Calculated properties

Li$_{2}$RhBi (space group F-43m)
functional: r2SCAN+rVV10
V/N: 16.1 Å^3/atom

NbRh3 (space group Pm-3m)
functional: DFT (r2SCAN)
net magnetization: 0.00 μB per atom

Ce$_{4}$NiSb$_{4}$ (space group P6$_{3}$/mmc)
functional: DFT (r2SCAN)
crystallographic density D$_{x}$: 6.76 g cm⁻³
energy above the lowest-energy combination of other phases: 27 meV per atom
cohesion energy: 4.64 eV per atom
D(E$_{F}$): 0.36 per eV per atom

Th$_{2}$TiN$_{4}$ (space group Cmce)
functional: DFT (r2SCAN)
formation energy from the elements: -1.84 eV per atom